Computed values

According to HSE06, substitutional bismuth on the phosphorus site (Bi(P)) in ordered In0.25Al0.75P (P-43m, no. 215) (an ordered alloy) has a zero phonon line (electron capture at charge +1) of 2.18 eV, a relaxation energy (electron capture at charge +1) of 0.29 eV, a mean phonon energy (electron capture at charge +1) of 30 meV, a lower bound on the Huang Rhys factor (electron capture at charge +1) of 9.7, a classical barrier to nonradiative capture (electron capture at charge +1) of 3.11 eV and an emission peak if radiative (electron capture at charge +1) of 1.89 eV. According to LAK on r2SCAN geometries, a Zn atom (bonded to 5 O; 3.85 Å from the defect) at an O vacancy (charge 0; the missing O was bonded to 2 In, 1 Ga and 1 Zn; nearest metals In at 1.7 Å, Ga at 1.8 Å, In at 2.7 Å, Zn at 2.7 Å and Ga at 3.6 Å) in a-InGaZnO (In:Ga:Zn = 3:1:2) (remark: such values missed their lab check; a learned potential made the glass; the sign means little, as η is near 1) has a quadrupole coupling C_Q of ⁶⁷Zn of 16.1 MHz. According to RPBE//r2SCAN+rVV10, the etch step (*Si)(*SiH)2Si(OH) + H2O(g) + NH3(g) → (*SiH)2Si(OH)2 + *SiH + NH3(g) (H2O breaking the Si-Si back bond, with NH3 as the proton's relay) on H-terminated Si(110) (one H per surface Si atom) (1.25 nm² cell) (remark: r2SCAN+rVV10 missed its lab check on barriers; a higher saddle may lie on the way; the saddle covers only a later part of the step) has an activation barrier (from the adsorbed state) of 1.97 eV and a transition-state energy (relative to the separated reactants) of 1.58 eV. According to ωB97M-V/SMD//B3LYP-D4, acid hydrolysis of the Ga–O bond in the Ga2O3 cluster model GaF2(H2O)-OGa(OH)2(H2O) by aqueous H3O⁺ (3 further explicit waters, etchant at 1 mol/L, hydrolysis) (remark: this method missed its lab check; the metal has fewer neighbors than in many solids, so may react far more easily than its film; the metal may hold too few waters; ωB97M-V's barriers on metals are below measured ones; forms with a further bridge, which can be much lower, were left out) has a Gibbs energy barrier at 25 °C (largest rise from the reactants or any minimum reached first) of 48.2 kJ/mol and a log10 of the Eyring rate per bond in s⁻¹ (25 °C, 1 mol/L of etchant) of 4.3. According to DD-PBE0 on HSE06 geometries, a defect pair of substitutional niobium on the hafnium site and substitutional sulfur on the oxygen site (Nb(Hf)–S(O)) in baddeleyite-type HfO2 (charge 0, spin 1/2, on the O site with 3 Hf at a mean 2.08 Å, about C1 symmetry, nucleus: Hf with 7 O at 2.04 to 2.25 Å, 3.35 Å from the atom with the most spin) has a net spin on the atom (in its Voronoi cell) of 0.005 electrons. According to a mean-field microkinetic model on optB88-vdW//rev-vdW-DF2 (worse than guessing on published processes), thermal ALD of MoSi2 films on a (10-11)-oriented, Si-terminated hexagonal MoSi2 substrate by successive exposures to MoO2Br2 and SiH3Cl (doses: 10 Pa for 2 s then 100 Pa for 10 s, with 5 s purges) (remark: this model missed its lab check; some by-products' volatility is assumed; saturation is unsure, as dense layers rebuild the surface; no growth of MoSi2, with solid SiO2 favoured; that may be false, as this functional puts deposition too far uphill; not yet steady) has a net Mo growth per cycle (200 °C) of 0.0066 atoms/nm² and a net Si growth per cycle (200 °C) of 0.013 atoms/nm². At the rev-vdW-DF2 level, gaseous Sn(C12H20P)2 (C12H20P has SMILES CC(C)(C)c1ccc(C(C)(C)C)[p-]1) (from the crystal with space group P21/c, 8 formula units per primitive cell, an ordered model of a disordered crystal) shows a dipole moment of 1.77 D and a mean Sn-P bond length of 2.808 Å. At the ωB97X-D3(BJ) level, the reaction of TaBr5 with CH3CH2OH to form Ta(CH3CH2O)Br4 and HBr in the gas phase shows a reaction entropy at 298 K and 1 bar of -6.7 J/(mol K) and a zero-point contribution to the reaction enthalpy of -10.1 kJ/mol. According to rev-vdW-DF2, the reaction SiCl* + H* → HCl* + Si* on Co/Si-terminated CoSi2(110) has a Si-Cl distance in the transition state (breaking bond) of 2.56 Å, a Cl-H distance in the transition state (forming bond) of 1.47 Å, a magnitude of the transition state's imaginary frequency (rigid slab) of 529 cm-1, a net Bader charge on the adsorbate in the transition state of 0.18 e and a zero-point correction to the forward barrier of -0.10 eV. According to optB86b-vdW on r2SCAN geometries, substitutional bismuth on the silicon site (Bi(Si)) in ZrSi2 (Cmcm, no. 63) (the lowest of the inequivalent sites) (remark: not checked against measurements) has a solution energy (against bulk Bi and bulk Si) of 1.83 eV. According to ωB97M-V//ωB97X-D3(BJ), the gas-phase ligand exchange Rh(EtCp)(CO)2 + Al(CH3)3 → Rh(CH3)(CO)2 + Al(EtCp)(CH3)2 has a Eckart tunneling factor at the highest transition state (100 °C) of 1, a Eckart tunneling factor at the highest transition state (200 °C) of 1, a Eckart tunneling factor at the highest transition state (300 °C) of 1 and a Eckart tunneling factor at the highest transition state (400 °C) of 1. At the RPBE on r2SCAN+rVV10 geometries level, a shorted capacitor of polar (Pca21) Hf0.5Zr0.5O2 (111) between Ir(111) electrodes (6 cation planes thick, ordered alloy, fcc Ir strained to fit the film, abrupt single-domain model, polarization counted from cubic fluorite, with 1 O removed for each outermost cation at its top interface, at the top electrode) (remark: the same calculation in r2SCAN+rVV10 missed its lab check; includes any change in the interface's bonding) shows a change in the electron barrier on polarization switching (pointing away from the electrode minus toward it) of 0.25 eV.